Relaxed structures from a DFT study of these cases:
- H2 adsorbed on a full inhibitor layer of acetylacetone (enol) (bound by Hacac → C5H7O2* + ½ H2; 2.7 per nm²) on bare Co(0001)
- the reaction C5H7O2* + H2 → Hacac + H* at a full inhibitor layer of acetylacetone (enol) (bound by Hacac → C5H7O2* + ½ H2; 2.7 per nm²) on bare Co(0001)

They can include metastable forms and reference structures, such as a clean host or a free molecule. Learned potentials proposed many of the starting structures, and made any amorphous part.

A slab (C20Co112H28O8, net moment 200.5 μB), relaxed in r2SCAN+rVV10 with the first 56 atoms held:
168
Lattice="13.0347 0 0 -6.5174 11.2884 0 0 0 25" pbc="T T F"
Co 3.724 0.537 6
Co 10.242 0.537 6
Co -0.466 1.344 6
Co 6.052 1.344 6
Co 1.862 2.15 6
Co 8.38 2.15 6
Co 4.19 2.957 6
Co 10.707 2.957 6
Co 0 3.763 6
Co 6.517 3.763 6
Co 2.328 4.569 6
Co 8.845 4.569 6
Co -1.862 5.375 6
Co 4.655 5.375 6
Co 0.465 6.182 6
Co 6.983 6.182 6
Co -3.724 6.988 6
Co 2.793 6.988 6
Co -1.397 7.794 6
Co 5.121 7.794 6
Co 0.931 8.601 6
Co 7.448 8.601 6
Co -3.259 9.407 6
Co 3.259 9.407 6
Co -0.931 10.213 6
Co 5.586 10.213 6
Co -5.121 11.02 6
Co 1.397 11.02 6
Co 5.121 0.269 8.001
Co 11.638 0.269 8.001
Co 0.931 1.075 8.001
Co 7.448 1.075 8.001
Co 3.259 1.881 8.001
Co 9.776 1.881 8.001
Co -0.931 2.688 8.001
Co 5.586 2.688 8.001
Co 1.397 3.494 8.001
Co 7.914 3.494 8.001
Co 3.724 4.3 8.001
Co 10.242 4.3 8.001
Co -0.465 5.107 8.001
Co 6.052 5.107 8.001
Co 1.862 5.913 8.001
Co 8.38 5.913 8.001
Co -2.328 6.719 8.001
Co 4.19 6.719 8.001
Co 0 7.526 8.001
Co 6.517 7.526 8.001
Co -4.19 8.332 8.001
Co 2.328 8.332 8.001
Co -1.862 9.138 8.001
Co 4.655 9.138 8.001
Co 0.466 9.945 8.001
Co 6.983 9.945 8.001
Co -3.724 10.751 8.001
Co 2.793 10.751 8.001
Co -0.463 1.341 10.011
Co 1.899 2.142 10.04
Co 0.009 3.775 10.01
Co 2.344 4.581 10.04
Co -1.846 5.365 10.038
Co 4.65 5.381 10.039
Co -3.721 6.985 10.011
Co -1.36 7.786 10.039
Co -3.25 9.42 10.01
Co -0.914 10.225 10.04
Co -5.105 11.01 10.038
Co 1.391 11.025 10.04
Co 3.76 0.548 10.116
Co 10.251 0.565 10.055
Co 6.058 1.357 10.074
Co 8.388 2.165 10.098
Co 4.202 2.945 10.097
Co 10.689 2.961 10.063
Co 6.532 3.743 10.081
Co 8.861 4.562 10.113
Co 0.501 6.192 10.117
Co 6.992 6.209 10.055
Co 2.8 7.001 10.072
Co 5.13 7.809 10.098
Co 0.944 8.589 10.098
Co 7.43 8.605 10.062
Co 3.273 9.387 10.08
Co 5.603 10.206 10.112
Co 0.89 1.086 11.896
Co -0.904 2.697 11.914
Co 1.375 3.497 11.894
Co 6.051 5.107 11.904
Co -2.369 6.729 11.896
Co -4.163 8.341 11.913
Co -1.886 9.14 11.892
Co 2.791 10.75 11.904
Co 11.61 0.304 12.008
Co 7.487 1.041 12.011
Co 3.742 4.304 11.996
Co -0.467 5.094 12.005
Co 8.351 5.947 12.008
Co 4.229 6.686 12.01
Co 0.481 9.946 11.997
Co -3.728 10.738 12.003
Co 5.221 0.208 12.073
Co 3.137 1.854 12.144
Co 9.837 1.901 12.084
Co 5.611 2.657 12.093
Co 10.34 4.344 12.069
Co 1.962 5.854 12.072
Co -0.125 7.498 12.144
Co 6.578 7.547 12.084
Co 2.352 8.299 12.091
Co 7.081 9.989 12.068
Co 7.86 3.55 12.159
Co 4.601 9.194 12.156
O 8.382 2.158 13.601
O 3.968 3.019 13.563
O 5.114 7.802 13.599
O 0.692 8.669 13.567
O 3.26 0.397 13.667
O 8.382 4.884 13.676
O 0 6.041 13.669
O 5.13 10.525 13.673
C 4.547 0.131 13.98
C 5.494 1.222 14.02
C 9.688 4.792 14.003
C 1.289 5.783 13.979
C 2.23 6.881 14.017
C 6.436 10.428 13.999
C 9.623 2.24 14.105
C 5.145 2.62 14.079
C 10.31 3.507 14.071
C 6.355 7.876 14.104
C 1.875 8.277 14.075
C 7.051 9.138 14.067
H 6.438 0.989 14.503
H 0.168 1.222 14.462
H -1.742 3.497 14.536
H 1.001 3.718 14.496
H 3.176 6.653 14.499
H -3.11 6.877 14.459
H -5.002 9.122 14.532
H -2.27 9.354 14.49
H 9.909 0.24 14.83
H 6.63 5.876 14.827
C 0.446 0.244 14.87
C 1.502 4.608 14.891
C -2.821 5.903 14.868
C -1.768 10.241 14.89
H 1.529 0.201 14.963
H 2.559 4.379 15.012
H 5.361 4.507 14.995
H -1.738 5.868 14.953
H -0.713 10.007 15.018
H 2.098 10.171 14.972
H 3.531 9.13 15.148
C 2.442 9.152 15.141
C 9.988 1.264 15.173
C 5.711 3.489 15.152
H 6.8 3.471 15.155
C 6.71 6.898 15.173
H 11.01 1.425 15.508
H 7.731 7.055 15.515
H -0.007 0.147 15.865
H 1.067 4.838 15.872
H -3.267 5.804 15.866
H -2.21 10.471 15.869
H 9.313 1.417 16.025
H 6.03 7.052 16.021
H 5.347 3.146 16.129
H 2.073 8.822 16.12

A slab (C20Co112H30O8, net moment 200.4 μB), relaxed in r2SCAN+rVV10 with the first 56 atoms held:
170
Lattice="13.0347 0 0 -6.5174 11.2884 0 0 0 25" pbc="T T F"
Co 3.724 0.537 6
Co 10.242 0.537 6
Co -0.466 1.344 6
Co 6.052 1.344 6
Co 1.862 2.15 6
Co 8.38 2.15 6
Co 4.19 2.957 6
Co 10.707 2.957 6
Co 0 3.763 6
Co 6.517 3.763 6
Co 2.328 4.569 6
Co 8.845 4.569 6
Co -1.862 5.375 6
Co 4.655 5.375 6
Co 0.465 6.182 6
Co 6.983 6.182 6
Co -3.724 6.988 6
Co 2.793 6.988 6
Co -1.397 7.794 6
Co 5.121 7.794 6
Co 0.931 8.601 6
Co 7.448 8.601 6
Co -3.259 9.407 6
Co 3.259 9.407 6
Co -0.931 10.213 6
Co 5.586 10.213 6
Co -5.121 11.02 6
Co 1.397 11.02 6
Co 5.121 0.269 8.001
Co 11.638 0.269 8.001
Co 0.931 1.075 8.001
Co 7.448 1.075 8.001
Co 3.259 1.881 8.001
Co 9.776 1.881 8.001
Co -0.931 2.688 8.001
Co 5.586 2.688 8.001
Co 1.397 3.494 8.001
Co 7.914 3.494 8.001
Co 3.724 4.3 8.001
Co 10.242 4.3 8.001
Co -0.465 5.107 8.001
Co 6.052 5.107 8.001
Co 1.862 5.913 8.001
Co 8.38 5.913 8.001
Co -2.328 6.719 8.001
Co 4.19 6.719 8.001
Co 0 7.526 8.001
Co 6.517 7.526 8.001
Co -4.19 8.332 8.001
Co 2.328 8.332 8.001
Co -1.862 9.138 8.001
Co 4.655 9.138 8.001
Co 0.466 9.945 8.001
Co 6.983 9.945 8.001
Co -3.724 10.751 8.001
Co 2.793 10.751 8.001
Co -0.462 1.341 10.011
Co 1.899 2.142 10.04
Co 0.009 3.776 10.01
Co 2.345 4.581 10.04
Co -1.846 5.366 10.039
Co 4.65 5.381 10.04
Co -3.721 6.985 10.011
Co -1.359 7.786 10.04
Co -3.25 9.42 10.01
Co -0.914 10.224 10.039
Co -5.105 11.01 10.039
Co 1.391 11.025 10.04
Co 3.76 0.548 10.116
Co 10.251 0.565 10.055
Co 6.059 1.357 10.073
Co 8.389 2.165 10.097
Co 4.203 2.945 10.098
Co 10.689 2.961 10.062
Co 6.532 3.743 10.081
Co 8.861 4.562 10.112
Co 0.502 6.192 10.117
Co 6.992 6.209 10.055
Co 2.801 7.001 10.073
Co 5.13 7.809 10.097
Co 0.944 8.589 10.097
Co 7.431 8.606 10.062
Co 3.273 9.387 10.08
Co 5.603 10.206 10.112
Co 0.89 1.087 11.896
Co -0.904 2.699 11.913
Co 1.373 3.497 11.893
Co 6.05 5.106 11.904
Co -2.369 6.73 11.897
Co -4.162 8.341 11.913
Co -1.885 9.141 11.894
Co 2.792 10.75 11.904
Co 11.611 0.304 12.008
Co 7.487 1.04 12.011
Co 3.74 4.302 11.997
Co -0.468 5.096 12.006
Co 8.352 5.946 12.009
Co 4.228 6.685 12.011
Co 0.482 9.945 11.997
Co -3.726 10.739 12.005
Co 5.222 0.208 12.071
Co 3.135 1.854 12.145
Co 9.837 1.902 12.083
Co 5.61 2.655 12.092
Co 10.339 4.344 12.067
Co 1.963 5.853 12.073
Co -0.122 7.499 12.146
Co 6.578 7.546 12.082
Co 2.352 8.299 12.09
Co 7.082 9.989 12.069
Co 7.858 3.549 12.155
Co 4.6 9.195 12.154
O 8.376 2.154 13.597
O 3.958 3.022 13.567
O 5.119 7.802 13.595
O 0.705 8.666 13.569
O 3.258 0.397 13.67
O 8.385 4.878 13.674
O -0.004 6.044 13.673
O 5.133 10.526 13.672
C 4.546 0.135 13.977
C 5.492 1.229 14.014
C 9.691 4.78 13.999
C 1.285 5.778 13.979
C 2.232 6.87 14.021
C 6.438 10.428 14.002
C 9.617 2.229 14.103
C 5.138 2.626 14.079
C 10.31 3.493 14.065
C 6.36 7.876 14.101
C 1.886 8.269 14.078
C 7.054 9.139 14.07
H 6.436 0.998 14.497
H 0.168 1.223 14.463
H -1.743 3.48 14.53
H 0.988 3.713 14.49
H 3.177 6.637 14.503
H -3.081 6.863 14.464
H -4.999 9.124 14.535
H -2.256 9.356 14.494
H 9.883 0.23 14.831
H 6.615 5.874 14.824
C 0.447 0.246 14.872
C 1.491 4.6 14.889
C -2.814 5.882 14.871
C -1.757 10.248 14.888
H 1.53 0.204 14.965
H 2.546 4.366 15.015
H 5.343 4.507 15.007
H -1.733 5.827 14.965
H -0.701 10.021 15.011
H 2.095 10.155 14.99
C 2.464 9.143 15.139
H 3.553 9.143 15.118
C 9.978 1.254 15.171
C 5.703 3.491 15.154
H 6.792 3.484 15.15
C 6.717 6.896 15.167
H 11.005 1.402 15.497
H 7.746 7.037 15.492
H -0.006 0.149 15.867
H 1.051 4.831 15.868
H -3.267 5.787 15.866
H -0.281 7.495 15.904
H -2.194 10.476 15.87
H 9.312 1.417 16.028
H 6.054 7.062 16.025
H 5.349 3.138 16.131
H 2.128 8.795 16.123
H -0.239 7.56 16.645

A slab (C20Co112H30O8, net moment 200.4 μB), relaxed in r2SCAN+rVV10 with the first 56 atoms held:
170
Lattice="13.0347 0 0 -6.5174 11.2884 0 0 0 25" pbc="T T F"
Co 3.724 0.537 6
Co 10.242 0.537 6
Co -0.466 1.344 6
Co 6.052 1.344 6
Co 1.862 2.15 6
Co 8.38 2.15 6
Co 4.19 2.957 6
Co 10.707 2.957 6
Co 0 3.763 6
Co 6.517 3.763 6
Co 2.328 4.569 6
Co 8.845 4.569 6
Co -1.862 5.375 6
Co 4.655 5.375 6
Co 0.465 6.182 6
Co 6.983 6.182 6
Co -3.724 6.988 6
Co 2.793 6.988 6
Co -1.397 7.794 6
Co 5.121 7.794 6
Co 0.931 8.601 6
Co 7.448 8.601 6
Co -3.259 9.407 6
Co 3.259 9.407 6
Co -0.931 10.213 6
Co 5.586 10.213 6
Co -5.121 11.02 6
Co 1.397 11.02 6
Co 5.121 0.269 8.001
Co 11.638 0.269 8.001
Co 0.931 1.075 8.001
Co 7.448 1.075 8.001
Co 3.259 1.881 8.001
Co 9.776 1.881 8.001
Co -0.931 2.688 8.001
Co 5.586 2.688 8.001
Co 1.397 3.494 8.001
Co 7.914 3.494 8.001
Co 3.724 4.3 8.001
Co 10.242 4.3 8.001
Co -0.465 5.107 8.001
Co 6.052 5.107 8.001
Co 1.862 5.913 8.001
Co 8.38 5.913 8.001
Co -2.328 6.719 8.001
Co 4.19 6.719 8.001
Co 0 7.526 8.001
Co 6.517 7.526 8.001
Co -4.19 8.332 8.001
Co 2.328 8.332 8.001
Co -1.862 9.138 8.001
Co 4.655 9.138 8.001
Co 0.466 9.945 8.001
Co 6.983 9.945 8.001
Co -3.724 10.751 8.001
Co 2.793 10.751 8.001
Co -0.463 1.341 10.012
Co 1.899 2.142 10.039
Co 0.008 3.775 10.009
Co 2.345 4.58 10.038
Co -1.847 5.365 10.039
Co 4.65 5.381 10.04
Co -3.722 6.985 10.012
Co -1.36 7.786 10.04
Co -3.25 9.419 10.01
Co -0.914 10.224 10.04
Co -5.105 11.009 10.039
Co 1.391 11.025 10.04
Co 3.76 0.547 10.116
Co 10.25 0.564 10.055
Co 6.059 1.356 10.073
Co 8.388 2.165 10.098
Co 4.203 2.944 10.098
Co 10.689 2.961 10.062
Co 6.531 3.743 10.08
Co 8.861 4.562 10.112
Co 0.501 6.192 10.116
Co 6.991 6.208 10.055
Co 2.8 7.001 10.072
Co 5.129 7.809 10.098
Co 0.944 8.589 10.098
Co 7.43 8.605 10.063
Co 3.273 9.387 10.081
Co 5.603 10.206 10.112
Co 0.889 1.086 11.896
Co -0.904 2.698 11.913
Co 1.373 3.496 11.892
Co 6.049 5.106 11.904
Co -2.369 6.731 11.897
Co -4.163 8.342 11.914
Co -1.885 9.141 11.893
Co 2.792 10.75 11.904
Co 11.61 0.303 12.008
Co 7.487 1.04 12.011
Co 3.739 4.301 11.997
Co -0.469 5.095 12.004
Co 8.351 5.949 12.009
Co 4.228 6.685 12.012
Co 0.481 9.946 11.998
Co -3.727 10.739 12.005
Co 5.221 0.209 12.072
Co 3.134 1.853 12.145
Co 9.837 1.901 12.083
Co 5.61 2.655 12.092
Co 10.339 4.344 12.069
Co 1.961 5.852 12.067
Co -0.124 7.498 12.146
Co 6.577 7.544 12.082
Co 2.353 8.299 12.092
Co 7.081 9.989 12.07
Co 7.86 3.549 12.155
Co 4.601 9.194 12.157
O 8.37 2.156 13.597
O 3.955 3.022 13.566
O 5.122 7.802 13.602
O 0.7 8.664 13.569
O 3.255 0.397 13.67
O 8.395 4.879 13.671
O -0.002 6.041 13.669
O 5.131 10.526 13.674
C 4.543 0.135 13.978
C 5.489 1.23 14.015
C 9.699 4.779 14.003
C 1.286 5.775 13.973
C 2.234 6.869 14.007
C 6.436 10.431 14.005
C 9.613 2.226 14.101
C 5.135 2.627 14.077
C 10.311 3.487 14.068
C 6.366 7.879 14.1
C 1.881 8.266 14.077
C 7.056 9.146 14.07
H 6.433 0.999 14.498
H 0.158 1.228 14.462
H -1.742 3.469 14.533
H 0.993 3.711 14.489
H 3.179 6.635 14.487
H -3.078 6.861 14.463
H -4.996 9.133 14.534
H -2.265 9.358 14.494
H 9.882 0.224 14.818
H 6.61 5.877 14.826
C 0.442 0.253 14.872
C 1.496 4.6 14.886
C -2.806 5.883 14.874
C -1.765 10.248 14.891
H 1.525 0.214 14.962
H 2.552 4.369 15.011
H 5.336 4.51 15.003
H -1.724 5.835 14.97
H -0.708 10.018 15.017
H 2.097 10.146 15.007
H 6.789 3.49 15.147
C 9.968 1.245 15.167
C 5.699 3.495 15.151
C 6.734 6.899 15.162
C 2.446 9.126 15.156
H 3.536 9.108 15.16
H 10.991 1.396 15.504
H 7.771 7.028 15.462
H -0.008 0.155 15.868
H 1.057 4.832 15.865
H -3.263 5.789 15.867
H -2.205 10.479 15.87
H 9.293 1.399 16.018
H 6.093 7.077 16.035
H 5.347 3.143 16.129
H 2.08 8.777 16.13
H 3.64 6.568 17.029
H 3.53 5.889 17.309

A slab (C20Co112H28O8, net moment 200.4 μB), relaxed in r2SCAN+rVV10 with the first 56 atoms held:
168
Lattice="13.0347 0 0 -6.5174 11.2884 0 0 0 25" pbc="T T F"
Co 3.724 0.537 6
Co 10.242 0.537 6
Co -0.466 1.344 6
Co 6.052 1.344 6
Co 1.862 2.15 6
Co 8.38 2.15 6
Co 4.19 2.957 6
Co 10.707 2.957 6
Co 0 3.763 6
Co 6.517 3.763 6
Co 2.328 4.569 6
Co 8.845 4.569 6
Co -1.862 5.375 6
Co 4.655 5.375 6
Co 0.465 6.182 6
Co 6.983 6.182 6
Co -3.724 6.988 6
Co 2.793 6.988 6
Co -1.397 7.794 6
Co 5.121 7.794 6
Co 0.931 8.601 6
Co 7.448 8.601 6
Co -3.259 9.407 6
Co 3.259 9.407 6
Co -0.931 10.213 6
Co 5.586 10.213 6
Co -5.121 11.02 6
Co 1.397 11.02 6
Co 5.121 0.269 8.001
Co 11.638 0.269 8.001
Co 0.931 1.075 8.001
Co 7.448 1.075 8.001
Co 3.259 1.881 8.001
Co 9.776 1.881 8.001
Co -0.931 2.688 8.001
Co 5.586 2.688 8.001
Co 1.397 3.494 8.001
Co 7.914 3.494 8.001
Co 3.724 4.3 8.001
Co 10.242 4.3 8.001
Co -0.465 5.107 8.001
Co 6.052 5.107 8.001
Co 1.862 5.913 8.001
Co 8.38 5.913 8.001
Co -2.328 6.719 8.001
Co 4.19 6.719 8.001
Co 0 7.526 8.001
Co 6.517 7.526 8.001
Co -4.19 8.332 8.001
Co 2.328 8.332 8.001
Co -1.862 9.138 8.001
Co 4.655 9.138 8.001
Co 0.466 9.945 8.001
Co 6.983 9.945 8.001
Co -3.724 10.751 8.001
Co 2.793 10.751 8.001
Co -0.463 1.341 10.011
Co 1.899 2.142 10.04
Co 0.008 3.775 10.01
Co 2.344 4.581 10.039
Co -1.846 5.366 10.038
Co 4.649 5.381 10.04
Co -3.722 6.985 10.011
Co -1.36 7.786 10.04
Co -3.25 9.42 10.01
Co -0.915 10.225 10.039
Co -5.105 11.01 10.038
Co 1.392 11.025 10.039
Co 3.76 0.548 10.116
Co 10.251 0.565 10.055
Co 6.059 1.356 10.073
Co 8.388 2.165 10.098
Co 4.203 2.945 10.098
Co 10.689 2.961 10.062
Co 6.532 3.743 10.081
Co 8.861 4.562 10.112
Co 0.501 6.192 10.116
Co 6.992 6.209 10.055
Co 2.8 7.001 10.073
Co 5.129 7.809 10.098
Co 0.944 8.589 10.097
Co 7.43 8.605 10.063
Co 3.273 9.387 10.081
Co 5.603 10.206 10.112
Co 0.89 1.086 11.896
Co -0.904 2.697 11.913
Co 1.373 3.496 11.893
Co 6.05 5.106 11.904
Co -2.369 6.73 11.896
Co -4.163 8.341 11.913
Co -1.885 9.14 11.893
Co 2.792 10.751 11.904
Co 11.61 0.303 12.008
Co 7.487 1.041 12.011
Co 3.739 4.3 11.996
Co -0.468 5.094 12.004
Co 8.351 5.947 12.008
Co 4.229 6.685 12.012
Co 0.482 9.948 11.996
Co -3.727 10.738 12.004
Co 5.221 0.209 12.072
Co 3.136 1.854 12.145
Co 9.837 1.902 12.084
Co 5.611 2.656 12.092
Co 10.34 4.345 12.069
Co 1.963 5.853 12.072
Co -0.123 7.498 12.144
Co 6.578 7.546 12.084
Co 2.352 8.3 12.092
Co 7.081 9.989 12.069
Co 7.86 3.55 12.156
Co 4.601 9.194 12.156
O 8.377 2.159 13.6
O 3.956 3.022 13.567
O 5.119 7.805 13.6
O 0.7 8.666 13.565
O 3.259 0.396 13.669
O 8.385 4.883 13.674
O 0.001 6.041 13.668
O 5.127 10.526 13.674
C 4.547 0.135 13.979
C 5.491 1.231 14.017
C 9.691 4.789 14.001
C 1.289 5.779 13.979
C 2.233 6.874 14.018
C 6.433 10.432 14.001
C 9.618 2.236 14.104
C 5.138 2.627 14.076
C 10.31 3.501 14.07
C 6.36 7.88 14.104
C 1.88 8.271 14.077
C 7.052 9.145 14.07
H 6.436 1 14.499
H 0.158 1.228 14.46
H -1.743 3.489 14.534
H 0.996 3.714 14.495
H 3.178 6.644 14.501
H -3.102 6.873 14.46
H -5.001 9.132 14.536
H -2.261 9.358 14.494
H 9.898 0.237 14.827
H 6.641 5.88 14.827
C 0.441 0.252 14.869
C 1.497 4.603 14.891
C -2.818 5.898 14.869
C -1.76 10.248 14.891
H 1.524 0.213 14.958
H 2.553 4.373 15.017
H 5.359 4.518 14.981
H -1.734 5.859 14.957
H -0.704 10.018 15.015
H 2.1 10.161 14.984
C 5.704 3.5 15.144
C 2.446 9.142 15.147
C 9.979 1.26 15.172
H 6.794 3.478 15.15
C 6.719 6.903 15.172
H 3.535 9.121 15.154
H 11.001 1.417 15.51
H 7.74 7.063 15.513
H -0.008 0.155 15.866
H 1.058 4.834 15.871
H -3.266 5.799 15.865
H -2.199 10.478 15.87
H 9.302 1.413 16.023
H 6.04 7.055 16.022
H 5.338 3.164 16.123
H 2.078 8.806 16.124

A slab (C20Co112H28O8, net moment 200.4 μB), relaxed in r2SCAN+rVV10 with the first 56 atoms held:
168
Lattice="13.0347 0 0 -6.5174 11.2884 0 0 0 25" pbc="T T F"
Co 3.724 0.537 6
Co 10.242 0.537 6
Co -0.466 1.344 6
Co 6.052 1.344 6
Co 1.862 2.15 6
Co 8.38 2.15 6
Co 4.19 2.957 6
Co 10.707 2.957 6
Co 0 3.763 6
Co 6.517 3.763 6
Co 2.328 4.569 6
Co 8.845 4.569 6
Co -1.862 5.375 6
Co 4.655 5.375 6
Co 0.465 6.182 6
Co 6.983 6.182 6
Co -3.724 6.988 6
Co 2.793 6.988 6
Co -1.397 7.794 6
Co 5.121 7.794 6
Co 0.931 8.601 6
Co 7.448 8.601 6
Co -3.259 9.407 6
Co 3.259 9.407 6
Co -0.931 10.213 6
Co 5.586 10.213 6
Co -5.121 11.02 6
Co 1.397 11.02 6
Co 5.121 0.269 8.001
Co 11.638 0.269 8.001
Co 0.931 1.075 8.001
Co 7.448 1.075 8.001
Co 3.259 1.881 8.001
Co 9.776 1.881 8.001
Co -0.931 2.688 8.001
Co 5.586 2.688 8.001
Co 1.397 3.494 8.001
Co 7.914 3.494 8.001
Co 3.724 4.3 8.001
Co 10.242 4.3 8.001
Co -0.465 5.107 8.001
Co 6.052 5.107 8.001
Co 1.862 5.913 8.001
Co 8.38 5.913 8.001
Co -2.328 6.719 8.001
Co 4.19 6.719 8.001
Co 0 7.526 8.001
Co 6.517 7.526 8.001
Co -4.19 8.332 8.001
Co 2.328 8.332 8.001
Co -1.862 9.138 8.001
Co 4.655 9.138 8.001
Co 0.466 9.945 8.001
Co 6.983 9.945 8.001
Co -3.724 10.751 8.001
Co 2.793 10.751 8.001
Co -0.463 1.34 10.011
Co 1.899 2.142 10.039
Co 0.008 3.776 10.01
Co 2.344 4.581 10.04
Co -1.847 5.366 10.038
Co 4.65 5.38 10.04
Co -3.722 6.985 10.011
Co -1.36 7.787 10.04
Co -3.25 9.42 10.01
Co -0.914 10.225 10.04
Co -5.105 11.009 10.039
Co 1.391 11.024 10.04
Co 3.76 0.548 10.117
Co 10.25 0.565 10.055
Co 6.059 1.356 10.071
Co 8.389 2.165 10.098
Co 4.203 2.945 10.098
Co 10.689 2.961 10.062
Co 6.532 3.743 10.08
Co 8.861 4.562 10.112
Co 0.501 6.192 10.116
Co 6.992 6.208 10.054
Co 2.8 7.001 10.072
Co 5.129 7.809 10.096
Co 0.944 8.589 10.098
Co 7.43 8.605 10.064
Co 3.274 9.387 10.081
Co 5.603 10.206 10.112
Co 0.889 1.085 11.895
Co -0.904 2.696 11.913
Co 1.373 3.496 11.892
Co 6.049 5.105 11.903
Co -2.37 6.73 11.896
Co -4.163 8.342 11.914
Co -1.886 9.141 11.893
Co 2.792 10.75 11.904
Co 11.61 0.302 12.008
Co 7.487 1.041 12.009
Co 3.739 4.303 11.998
Co -0.469 5.093 12.004
Co 8.351 5.948 12.008
Co 4.229 6.686 12.009
Co 0.481 9.947 11.997
Co -3.726 10.74 12.006
Co 5.221 0.209 12.072
Co 3.134 1.854 12.145
Co 9.837 1.903 12.086
Co 5.611 2.654 12.09
Co 10.339 4.344 12.069
Co 1.961 5.854 12.072
Co -0.123 7.499 12.143
Co 6.578 7.545 12.083
Co 2.353 8.3 12.093
Co 7.081 9.989 12.07
Co 7.859 3.549 12.156
Co 4.604 9.194 12.157
O 8.373 2.159 13.602
O 3.95 3.026 13.567
O 5.126 7.803 13.6
O 0.696 8.667 13.566
O 3.255 0.4 13.671
O 8.389 4.882 13.672
O 0.005 6.041 13.665
O 5.121 10.528 13.676
C 4.545 0.14 13.978
C 5.487 1.238 14.017
C 9.696 4.786 13.998
C 1.292 5.782 13.98
C 2.234 6.878 14.017
C 6.427 10.439 14.003
C 9.613 2.234 14.108
C 5.133 2.634 14.074
C 10.31 3.495 14.069
C 6.366 7.887 14.105
C 1.879 8.275 14.076
C 7.052 9.155 14.072
H 6.433 1.009 14.498
H 0.139 1.236 14.461
H -1.743 3.48 14.535
H 1.001 3.717 14.498
H 3.18 6.65 14.5
H -3.092 6.869 14.459
H -5.001 9.148 14.537
H -2.257 9.363 14.496
H 9.907 0.234 14.826
H 6.668 5.888 14.828
C 0.432 0.263 14.868
C 1.5 4.608 14.895
C -2.812 5.892 14.868
C -1.76 10.255 14.892
H 1.516 0.232 14.952
H 2.556 4.379 15.022
H 5.365 4.531 14.964
H -1.729 5.85 14.959
H -0.703 10.028 15.016
H 2.095 10.165 14.984
C 5.701 3.511 15.138
H 6.791 3.481 15.149
C 2.444 9.147 15.146
C 9.969 1.256 15.177
C 6.731 6.912 15.174
H 3.533 9.129 15.151
H 10.983 1.424 15.532
H 7.749 7.084 15.52
H -0.011 0.162 15.867
H 1.059 4.84 15.873
H -3.264 5.795 15.863
H -2.199 10.485 15.871
H 9.277 1.397 16.017
H 6.047 7.056 16.02
H 5.327 3.186 16.118
H 2.078 8.809 16.124
